First-principles data

## gaseous GaCl(OiPr), name: chloro(isopropoxo)gallium
ωB97X-D3(BJ) results
zero-point energy: 2.707 eV

## gaseous Ga(acac)⁺, doublet, cation of: (acetylacetonato)gallium
ωB97X-D3(BJ) results
zero-point energy: 3.093 eV

## gaseous TiOCl2⁻, doublet, anion of: dichlorooxotitanium
ωB97X-D3(BJ) results
zero-point energy: 0.133 eV

## gaseous TiF(NH2), name: amidofluorotitanium
ωB97X-D3(BJ) results
zero-point energy: 0.699 eV
lowest harmonic frequency: 125 cm-1
highest vibrational frequency in the harmonic approximation: 3641 cm-1

## gaseous Ru(iPrCp), name: (isopropylcyclopentadienyl)ruthenium
ωB97X-D3(BJ) results
zero-point energy: 4.570 eV

## gaseous SnCl4(PH3)⁻, doublet, anion of: tetrachloro(phosphine)tin
ωB97X-D3(BJ) results
zero-point energy: 0.807 eV

## gaseous OtBu⁻, singlet, anion of: tert-butoxyl radical
ωB97X-D3(BJ) results
zero-point energy: 3.301 eV

## gaseous RhCl2(OH)⁺, doublet, cation of: dichloro(hydroxo)rhodium
ωB97X-D3(BJ) results
zero-point energy: 0.446 eV
lowest harmonic frequency: 92 cm-1
highest vibrational frequency in the harmonic approximation: 3683 cm-1

## gaseous ZrCp2Me2⁻, doublet, anion of: bis(cyclopentadienyl)dimethylzirconium
ωB97X-D3(BJ) results
zero-point energy: 6.448 eV

## gaseous AsCl2(NHMe)⁻, doublet, anion of: dichloro(methylamino)arsine
ωB97X-D3(BJ) results
zero-point energy: 1.533 eV

## gaseous V(O)H3⁻, doublet, anion of: trihydridooxovanadium
ωB97X-D3(BJ) results
zero-point energy: 0.513 eV
lowest harmonic frequency: 215 cm-1
highest vibrational frequency in the harmonic approximation: 1674 cm-1

## gaseous SiH2(AsH3)⁺, doublet, rearranged, cation of: (arsine)dihydridosilicon
ωB97X-D3(BJ) results
zero-point energy: 1.100 eV
lowest harmonic frequency: 100 cm-1
highest vibrational frequency in the harmonic approximation: 2385 cm-1

## gaseous GaI2⁺, singlet, cation of: gallium diiodide
ωB97X-D3(BJ) results
zero-point energy: 0.047 eV

## gaseous Ir(allyl)⁺, doublet, cation of: (allyl)iridium
ωB97X-D3(BJ) results
zero-point energy: 1.951 eV

## gaseous MoOF2⁺, doublet, cation of: difluorooxomolybdenum
ωB97X-D3(BJ) results
zero-point energy: 0.213 eV

## gaseous CoOI⁻, quartet, anion of: iodooxocobalt
ωB97X-D3(BJ) results
zero-point energy: 0.081 eV

## gaseous AlMe(OSiMe3)⁺, singlet, rearranged, cation of: methyl(trimethylsiloxo)aluminium
ωB97X-D3(BJ) results
zero-point energy: 4.145 eV

## gaseous GeH4, name: germane
ωB97X-D3(BJ) results
zero-point energy: 0.819 eV
lowest harmonic frequency: 844 cm-1
highest vibrational frequency in the harmonic approximation: 2203 cm-1

## gaseous ScMe2(OH)⁺, doublet, cation of: hydroxodimethylscandium
ωB97X-D3(BJ) results
zero-point energy: 2.154 eV

## gaseous ZrEt4⁻, doublet, anion of: tetraethylzirconium
ωB97X-D3(BJ) results
zero-point energy: 6.800 eV

## gaseous RuCl3(OH)⁺, doublet, cation of: trichloro(hydroxo)ruthenium
ωB97X-D3(BJ) results
zero-point energy: 0.499 eV
lowest harmonic frequency: 109 cm-1
highest vibrational frequency in the harmonic approximation: 3660 cm-1

## gaseous Ni(CO)2(N2)⁻, doublet, anion of: dicarbonyl(dinitrogen)nickel
ωB97X-D3(BJ) results
zero-point energy: 0.625 eV
lowest harmonic frequency: 66 cm-1
highest vibrational frequency in the harmonic approximation: 2164 cm-1

## gaseous IrCp(OH2), name: aqua(cyclopentadienyl)iridium
ωB97X-D3(BJ) results
remark: a ground state's spin is unsure
zero-point energy: 2.954 eV

## gaseous Rh(Me-amd)(C2H4)⁺, doublet, cation of: (N,N'-dimethylacetamidinato)(ethylene)rhodium
ωB97X-D3(BJ) results
zero-point energy: 5.075 eV

## gaseous ZrH⁻, triplet, anion of: zirconium monohydride
ωB97X-D3(BJ) results
zero-point energy: 0.080 eV
harmonic wavenumber (ωe): 1295 cm-1

## gaseous TiCl3(NC4H8)⁻, doublet, anion of: trichloro(pyrrolidino)titanium
ωB97X-D3(BJ) results
zero-point energy: 3.339 eV

## gaseous Nb(OH)4⁺, singlet, cation of: tetrahydroxoniobium
ωB97X-D3(BJ) results
zero-point energy: 1.361 eV

## gaseous VO(OiPr)3⁻, doublet, anion of: triisopropoxooxovanadium
ωB97X-D3(BJ) results
zero-point energy: 8.105 eV

## gaseous AlH(NHtBu)⁻, singlet, anion of: (tert-butylamido)hydridoaluminium
ωB97X-D3(BJ) results
zero-point energy: 3.895 eV

## gaseous AlCl2(OSiH3)⁺, doublet, cation of: dichloro(siloxo)aluminium
ωB97X-D3(BJ) results
zero-point energy: 0.794 eV
lowest harmonic frequency: 48 cm-1
highest vibrational frequency in the harmonic approximation: 2346 cm-1

## gaseous MoO2MeCl⁺, doublet, rearranged, cation of: chloro(methyl)dioxomolybdenum
ωB97X-D3(BJ) results
zero-point energy: 1.273 eV
lowest harmonic frequency: 51 cm-1
highest vibrational frequency in the harmonic approximation: 3204 cm-1

## gaseous MoEtCl4, name: tetrachloro(ethyl)molybdenum
ωB97X-D3(BJ) results
zero-point energy: 1.948 eV